Simulation summary

Cu at the Σ13 (31-40)[0001] symmetric tilt grain boundary in hcp Ru, most stable site, one solute atom per 0.83 nm² by DFT-r2SCAN -> minimum Cu-Ru distance from the solute 2.41 Å, net atomic charge of the Cu solute (Bader) 0.01 e, Voronoi polyhedral volume of the Cu solute atom 13.6 Å^3